Calculated properties

Crystal	System	Functional	Remark	Mean energy of the lowest majority-spin Ce f level in the conduction band (above the valence band edge) [eV]	Bottom of the lowest majority-spin Ce f level in the conduction band (above the valence band edge) [eV]	Top of the lowest majority-spin Ce f level in the conduction band (above the valence band edge) [eV]	Filling of the lowest majority-spin Ce f level in the conduction band [%]	Share on Ce of the lowest majority-spin Ce f level in the conduction band [%]
InGaZnO₄ in the R3m structure with 11.1% Ce occupancy of the Ga positions (dopant density 1.4×10²¹ cm⁻³)	crystalline, separate Ga and Zn layers, periodic dopants (q = 0), undoped r2SCAN cell, w/o SOC	DFT (r2SCAN)	not checked against measurements; dopant states pin the Fermi level, so the carrier count is an estimate	2.48	2.36	2.53	91	83